DFT results

Zr₄CN₃ (space group Cmmm) | PBEsol | Debye temperature ΘD from the average sound velocity: 698.3 K
RuGa2 (space group Fddd), at 6 GPa | HSE03 | computed energy gap: 0.47 eV [experiment: RuGa2 (Fddd) at ambient pressure: optical gap 0.85 eV (300 K, direct)]
RuNi2Ge4 (space group R-3m) | r2SCAN | E_f: -0.13 eV/atom
La₂ScGe₂ (space group Immm) | PET-OMAD-S (machine-learned potential) | B0: 66 GPa